Simulation summary

gas-phase dissociative ionization e⁻ + SiI(OMe)2 → SiI(OMe) + OCH3⁺ (rearranged) + 2 e⁻ by B2GP-PLYP-D3(BJ)//ωB97X-D3(BJ) (remark: not checked against measurements) -> reaction threshold energy from thermochemistry at 0 K 10.15 eV
H-loss channel forming HfCl⁻ in DEA to gaseous HfHCl by r2SCAN-D4//ωB97X-D3(BJ) (remark: not checked against measurements) -> reaction threshold energy from thermochemistry at 0 K 2.42 eV
gas-phase electron–AlCl(NiPr2) collision process yielding the Al(NiPr2)⁺ fragment ion, a neutral Cl atom and 2 free electrons by B2GP-PLYP-D3(BJ)//ωB97X-D3(BJ) (remark: not checked against measurements) -> reaction threshold energy from thermochemistry at 0 K 10.69 eV
dissociation of an isolated MoO(OH) molecule into Mo(OH) and O⁻ upon capture of a free electron by r2SCAN-D4//ωB97X-D3(BJ) (remark: not checked against measurements) -> reaction threshold energy from thermochemistry at 0 K 5.19 eV
gas-phase dissociative ionization e⁻ + Rh(thd)(CO)2 → Rh(thd)(CO)⁺ + CO + 2 e⁻, thd: 2,2,6,6-tetramethyl-3,5-heptanedionato by ωB97M-V//ωB97X-D3(BJ) (remark: not checked against measurements) -> reaction threshold energy from thermochemistry at 0 K 9.35 eV
gas-phase dissociative electron attachment e⁻ + RhCp(C4H6) → Rh(C4H6) + Cp⁻, ligand: butadiene by ωB97M-V//ωB97X-D3(BJ) (remark: not checked against measurements) -> reaction threshold energy from thermochemistry at 0 K 2.47 eV
process NbO2Br(g) + e⁻ → NbOBr(g) + O⁺(g) + 2e⁻ by ωB97M-V//ωB97X-D3(BJ) (remark: not checked against measurements) -> reaction threshold energy from thermochemistry at 0 K 20.36 eV
the gas-phase dissociative ionization e⁻ + MgCl(OSiMe3) → Mg(OSiMe3)⁺ (rearranged) + Cl + 2 e⁻ by B2GP-PLYP-D3(BJ)//ωB97X-D3(BJ) (remark: not checked against measurements) -> reaction threshold energy from thermochemistry at 0 K 11.80 eV
the gas-phase ion-pair formation e⁻ + SiMe2(iPr) → SiMe(iPr)⁺ + CH3⁻ + e⁻ by CCSD(T)//ωB97X-D3(BJ) (remark: not checked against measurements) -> reaction threshold energy from thermochemistry at 0 K 10.24 eV
F⁻ + CF3CF⁺ ion-pair channel of gas-phase C2F5 under electron impact, parent molecule: pentafluoroethyl radical by CCSD(T)//ωB97X-D3(BJ) (remark: not checked against measurements) -> reaction threshold energy from thermochemistry at 0 K 11.82 eV
gas-phase dissociative ionization e⁻ + TeH(SMe) → Te(SMe) + H⁺ + 2 e⁻ by r2SCAN-D4//ωB97X-D3(BJ) (remark: not checked against measurements) -> reaction threshold energy from thermochemistry at 0 K 16.03 eV
the gas-phase dissociative electron attachment e⁻ + ScHCl2 → ScCl2⁻ + H by PBE0-D3(BJ)//ωB97X-D3(BJ) (remark: not checked against measurements) -> reaction threshold energy from thermochemistry at 0 K 1.44 eV
gas-phase electron–HfF4 collision process yielding the HfF3⁺ fragment ion, a neutral F atom and 2 free electrons by CCSD(T)//ωB97X-D3(BJ) (remark: not checked against measurements) -> reaction threshold energy from thermochemistry at 0 K 14.98 eV
dissociative ionization of gaseous Ni(CO)3(OH2) by electron impact to give Ni(CO)3 + H2O⁺ + 2 e⁻ by r2SCAN-D4//ωB97X-D3(BJ) (remark: not checked against measurements) -> reaction threshold energy from thermochemistry at 0 K 12.72 eV
Br-loss channel forming Si(O)H⁻ in DEA to gaseous Si(O)HBr by PBE0-D3(BJ)//ωB97X-D3(BJ) (remark: not checked against measurements) -> reaction threshold energy from thermochemistry at 0 K 1.83 eV
gas-phase dissociative electron attachment e⁻ + Rh(allyl)(CO) → Rh(CO) + allyl⁻ by r2SCAN-D4//ωB97X-D3(BJ) (remark: not checked against measurements) -> reaction threshold energy from thermochemistry at 0 K 2.58 eV
the gas-phase ion-pair formation e⁻ + GeCl2(OtBu) → GeCl2⁻ + OtBu⁺ (rearranged) + e⁻ by PBE0-D3(BJ)//ωB97X-D3(BJ) (remark: not checked against measurements) -> reaction threshold energy from thermochemistry at 0 K 6.16 eV
the gas-phase dissociative ionization e⁻ + AsF5 → AsF4⁺ + F + 2 e⁻ by CCSD(T)//ωB97X-D3(BJ) (remark: not checked against measurements) -> reaction threshold energy from thermochemistry at 0 K 13.72 eV
the gas-phase dissociative ionization e⁻ + GaMe2(OMe) → GaMe(OMe) + CH3⁺ + 2 e⁻ by PBE0-D3(BJ)//ωB97X-D3(BJ) (remark: not checked against measurements) -> reaction threshold energy from thermochemistry at 0 K 13.07 eV
gas-phase dissociative ionization e⁻ + GeMe2(NMe2) → GeMe2⁺ + NMe2 + 2 e⁻ by r2SCAN-D4//ωB97X-D3(BJ) (remark: not checked against measurements) -> reaction threshold energy from thermochemistry at 0 K 9.76 eV
gas-phase dissociative electron attachment e⁻ + AlMe(NHMe) → Al(NHMe) + CH3⁻ by B2GP-PLYP-D3(BJ)//ωB97X-D3(BJ) (remark: not checked against measurements) -> reaction threshold energy from thermochemistry at 0 K 1.72 eV
reaction Si(NH2)(g) + e⁻ → Si⁺(g) + NH2(g) + 2e⁻ by ωB97M-V//ωB97X-D3(BJ) (remark: not checked against measurements) -> reaction threshold energy from thermochemistry at 0 K 12.33 eV
gas-phase dissociative attachment (e + TiCl3(OH) → OH + TiCl3⁻) by r2SCAN-D4//ωB97X-D3(BJ) (remark: not checked against measurements) -> reaction threshold energy from thermochemistry at 0 K 2.74 eV
gas-phase dissociative ionization e⁻ + SiF4(NMe3) → SiF4⁺ + NMe3 + 2 e⁻ by PBE0-D3(BJ)//ωB97X-D3(BJ) (remark: not checked against measurements) -> reaction threshold energy from thermochemistry at 0 K 15.43 eV
CN⁻ formation from CHF2CN by gas-phase DEA with loss of neutral CHF2, parent molecule: difluoroacetonitrile by B2GP-PLYP-D3(BJ)//ωB97X-D3(BJ) (remark: not checked against measurements) -> reaction threshold energy from thermochemistry at 0 K 0.91 eV
Br⁻ + PtBr(CO)⁺ ion-pair channel of gas-phase PtBr2(CO) under electron impact by CCSD(T)//ωB97X-D3(BJ) (remark: not checked against measurements) -> reaction threshold energy from thermochemistry at 0 K 8.43 eV
gas-phase dissociative electron attachment e⁻ + WPhCl5 → WCl5 + Ph⁻ by PBE0-D3(BJ)//ωB97X-D3(BJ) (remark: not checked against measurements) -> reaction threshold energy from thermochemistry at 0 K 0.54 eV
gas-phase dissociative electron attachment e⁻ + GaMe2(OH) → GaMe(OH)⁻ + CH3 by CCSD(T)//ωB97X-D3(BJ) (remark: not checked against measurements) -> reaction threshold energy from thermochemistry at 0 K 1.81 eV
the gas-phase dissociative electron attachment e⁻ + ZnCl2(CO) → ZnCl2⁻ + CO by PBE0-D3(BJ)//ωB97X-D3(BJ) (remark: not checked against measurements) -> reaction threshold energy from thermochemistry at 0 K -0.96 eV
gas-phase dissociative electron attachment e⁻ + Al(iPr)Cl → AlCl + iPr⁻ by B2GP-PLYP-D3(BJ)//ωB97X-D3(BJ) (remark: not checked against measurements) -> reaction threshold energy from thermochemistry at 0 K 1.41 eV
gas-phase ion-pair formation e⁻ + GaH2(SMe) → GaH(SMe)⁺ + H⁻ + e⁻ by CCSD(T)//ωB97X-D3(BJ) (remark: not checked against measurements) -> reaction threshold energy from thermochemistry at 0 K 9.55 eV
electron-induced dipolar dissociation (DD) of an isolated PdCl molecule into Pd⁺ and Cl⁻ by PBE0-D3(BJ)//ωB97X-D3(BJ) (remark: not checked against measurements) -> reaction threshold energy from thermochemistry at 0 K 7.74 eV